First-principles data

cubic disodium tungstate, (310) face by r2SCAN meta-GGA → surface energy σ 0.69 J/m^2
ordered InAs0.25P0.75 (P-43m, #215) by r2SCAN+rVV10 → density ρ 4.98 g/cm^3, decomposition energy (negative if stable) 4 meV/atom, energy of cohesion 3.38 eV atom⁻¹
ordered Sc1.5In0.5N (P63/mmc, #194), (0001) face by r2SCAN meta-GGA → surface energy σ 1.67 J/m^2
CoNi2Pt7 (P2/m, #10), (001) face by r2SCAN meta-GGA (remark: on (001), next to Pt) → DFT-r2SCAN reaction barrier for H2O dissociation starting from the free molecule and clean surface 0.76 eV, r2SCAN E_act for H2O_ads dissociation 1.08 eV, r²SCAN transition state energy for dissociative chemisorption of H2O 0.76 eV, adsorption energy ΔE_ads of H2O dissociated into neighboring fragments, calculated with r2SCAN 0.58 eV
ClFeO5 (C2/c, #15), (100) face by r2SCAN+U+rVV10 → surface energy σ 0.21 J/m^2
Y3GeN2 (P63/mmc) by r2SCAN meta-GGA → elastic shear modulus 82 GPa, Young modulus 202 GPa
O48PdTi15Zn16 (R3, #146) by r2SCANh → net magnetization 0.00 μB per atom
BaTa16Re6Sb4 (P4/mmm) by r2SCAN+rVV10 → bulk modulus 145 GPa
ordered In0.8Ga0.2As (R3m, #160), (11-20) face by r2SCAN+rVV10 → surface energy σ 0.68 J/m^2
Si5C5H2 (Cmc21, #36) by r2SCAN+rVV10 → cell volume per atom 10.0 Å3/atom
Bi4K5S10Tl (R-3m, #166) by r2SCAN+rVV10 → bulk modulus 45 GPa
vacancy-ordered double perovskite rubidium hexaiodoplatinate by vdW-DF-cx → enthalpy of formation -0.80 eV atom⁻¹
K3Al12O4N10 (P-42m), (001) surface by r2SCAN+rVV10 → surface energy σ 0.07 J/m^2
P4Ta3V (P63/mmc, #194) by r2SCAN meta-GGA → elastic shear modulus 128 GPa, Young modulus 311 GPa
B4HfPbTa2V (Immm, #71) by r2SCAN meta-GGA → density ρ 11.83 g/cm^3, decomposition energy (negative if stable) 94 meV/atom, energy of cohesion 6.78 eV atom⁻¹, total DOS at the Fermi energy 0.28 per eV per atom
S2SeSnZr (Pnma, #62) by r2SCAN+rVV10, with faces that a learned potential relaxed and DFT didn't → nanoparticle formation energy ΔEf at a size of 5 nm, using slab models relaxed only with a machine-learned interatomic potential -1.177 eV atom⁻¹
lanthanum diarsenide (LaAs2) (P21/c, #14), (101) face by DFT (PBEsol) → E_vac − E_VBM 4.25 eV
N2Sb2Sc3 (P-3m1, #164) by r2SCAN meta-GGA → density ρ 5.18 g/cm^3, decomposition energy (negative if stable) 142 meV/atom, energy of cohesion 5.25 eV atom⁻¹, total DOS at the Fermi energy 0.21 per eV per atom
BiO5Re (P-1, #2) by HSE06 hybrid DFT → theoretical direct band gap 3.43 eV
ZnAu2SiSe4 (I-4) by HSE06 hybrid DFT → theoretical electronic band gap 0.84 eV
Ni6OsPt8Zn (I4/mmm) by r2SCAN meta-GGA → cell volume per atom 13.4 Å3/atom
Bi14Br16Pd (P-1, #2) by r2SCAN+rVV10 → elastic shear modulus 6 GPa, Young modulus 17 GPa
Mg5O30RhSn11Tl (Cm, #8), (130) face by r2SCAN meta-GGA → surface energy σ 0.89 J/m^2
Zr3TiC4 (C2/m), (101) surface by r2SCAN meta-GGA → surface energy σ 1.68 J/m^2